First-principles data

- melt-quenched amorphous InGaZnO4 (quench rate 270 K/ps), Ga atom (bonded to 5 O at 1.83 to 2.17 Å), pristine, quenched model 1: LAK on r2SCAN geometries (remark: such values missed their lab check; a learned potential made the glass) C_Q (e²qQ/h) of ⁷¹Ga -16.3 MHz